Q: What does r2SCAN+rVV10 give for 2H-tungsten telluride [P63/mmc, hexagonal]?
A: The unit-cell edge length a is 3.539 Å, the cell length c is 14.21 Å, the density is 9.458 g/cc, the ⟨dNN⟩ is 2.723 Å, the shortest W–neighbor distance in the first coordination shell is 2.723 Å and the first-shell W bond distance (max.) is 2.723 Å.
Measurements on WTe2 (orthorhombic, Pmn21) find a density of 9.43 g/cm³ (298 K).

Q: What does r²SCAN give for Cs4PdPtH4 [Cmmm]?
A: The unit-cell edge length a is 6.332 Å, the cell parameter along the b axis is 13.31 Å, the cell length c is 6.333 Å, the density is 5.210 g/cc and the ⟨dNN⟩ is 2.269 Å.

Task: estimate the r²SCAN result for Sr3CaAu [Pm-3m, cubic].
Answer: unit-cell edge length a 6.147 Å, density 3.574 g/cc and ⟨dNN⟩ 3.328 Å

Task: estimate the r²SCAN result for CsNa2RhCl6 [R-3, rhombohedral] (P = 8 GPa).
Answer: unit-cell edge length a 6.162 Å, cell length c 20.20 Å, density 3.708 g/cc, ⟨dNN⟩ 2.448 Å, shortest Rh–neighbor distance in the first coordination shell 2.320 Å and first-shell Rh bond distance (max.) 2.320 Å

Q: What does r²SCAN give for Hf2ZrS6 [Cm] (+1% uniaxial strain along [100])?
A: The unit-cell edge length a is 18.93 Å, the cell parameter along the b axis is 3.682 Å, the cell length c is 5.885 Å, the density is 5.185 g/cc, the ⟨dNN⟩ is 2.526 Å and the shortest S–neighbor distance in the first coordination shell is 2.512 Å.

Task: estimate the r²SCAN result for Ga4AlN4As [I-4m2, tetragonal] (P = 5 GPa).
Answer: unit-cell edge length a 3.307 Å, cell length c 23.07 Å, density 5.751 g/cc, ⟨dNN⟩ 1.984 Å, shortest Ga–neighbor distance in the first coordination shell 1.964 Å and first-shell Ga bond distance (max.) 1.968 Å

Task: estimate the r²SCAN result for ordered PdTeSe0.5S0.5 [Pm, monoclinic].
Answer: unit-cell edge length a 5.001 Å, cell parameter along the b axis 3.881 Å, cell length c 6.713 Å, density 7.381 g/cc, ⟨dNN⟩ 2.560 Å and β angle of the conventional unit cell 90.19 degrees

Task: estimate the r²SCAN result for ordered Sn0.6Si0.3Ge0.1 [R3m, rhombohedral] (P = 6 GPa).
Answer: unit-cell edge length a 4.219 Å, cell length c 51.83 Å, density 5.420 g/cc, ⟨dNN⟩ 2.521 Å, shortest Si–neighbor distance in the first coordination shell 2.347 Å and first-shell Si bond distance (max.) 2.565 Å

Task: estimate the r²SCAN result for Si3C [R3m, rhombohedral] (remark: doubtful: the k-mesh, or the interpolation on it, may be too coarse).
Answer: unit-cell edge length a 3.405 Å, cell length c 17.58 Å and density 2.717 g/cc

Task: estimate the r2SCAN+rVV10 result for ordered AuTlI1.5Br2.5 [P1, triclinic] (+1.5% (001) biaxial strain).
Answer: unit-cell edge length a 7.966 Å, cell parameter along the b axis 8.025 Å, cell length c 8.442 Å, density 6.199 g/cc, ⟨dNN⟩ 2.659 Å and shortest Tl–neighbor distance in the first coordination shell 3.366 Å

Task: estimate the r²SCAN result for AgInS2 [Pmn21].
Answer: unit-cell edge length a 4.139 Å, cell parameter along the b axis 8.314 Å, cell length c 5.803 Å, density 4.770 g/cc and ⟨dNN⟩ 2.450 Å
In experiments on AgInS2 (chalcopyrite, I-42d), the density is 5 g/cm³ (low-temperature form).

Q: What does PBEsol give for ZrInSeS [R3m, rhombohedral]?
A: The unit-cell edge length a is 3.587 Å, the cell length c is 24.36 Å, the density is 5.818 g/cc and the ⟨dNN⟩ is 2.738 Å.

Q: What does r²SCAN give for ordered Mg0.4Zn0.6S0.2Te0.8 [R3m, rhombohedral] (+1% (11-20) biaxial strain)?
A: The unit-cell edge length a is 4.334 Å, the cell length c is 53.36 Å, the density is 4.556 g/cc, the ⟨dNN⟩ is 2.606 Å, the shortest S–neighbor distance in the first coordination shell is 2.465 Å and the first-shell S bond distance (max.) is 2.591 Å.

Task: estimate the PBEsol result for CsNaS [P63/mmc, hexagonal].
Answer: unit-cell edge length a 4.738 Å, cell length c 9.643 Å, density 3.329 g/cc and ⟨dNN⟩ 3.039 Å

Q: What does r²SCAN give for InSb [Cmcm] (+3.6% biaxial strain in the (010) plane)?
A: The unit-cell edge length a is 6.294 Å, the cell parameter along the b axis is 6.045 Å, the cell length c is 19.08 Å, the density is 6.493 g/cc, the ⟨dNN⟩ is 2.971 Å and the first-shell Sb bond distance (max.) is 4.317 Å.
Experiment gives unstrained InSb (zincblende, F-43m) a density of 5.8 g/cm³ (300 K).

Q: What does r²SCAN give for K3La3S3Te2Se [Cm]?
A: The unit-cell edge length a is 7.703 Å, the cell parameter along the b axis is 13.34 Å, the cell length c is 8.100 Å, the density is 4.057 g/cc, the ⟨dNN⟩ is 3.073 Å and the β angle of the conventional unit cell is 108.5 degrees.